Computed values

At the r2SCAN meta-GGA level, tetragonal Ag2F6Hf [P42/mnm] shows a ⟨V_Bader⟩(Ag) of 21.0 Å³, a ⟨V_Bader⟩(Hf) of 9.8 Å³ and a ⟨V_Bader⟩(F) of 16.1 Å³.